Simulation summary

Within r²SCAN, O at the Σ11 (113)[1-10] symmetric tilt grain boundary in fcc Au (most stable interstitial site, one solute atom per 0.71 nm²) (remark: this method missed its lab check) is found to have a segregation energy relative to an interstitial site in bulk Au (negative = favorable segregation) of -0.32 eV.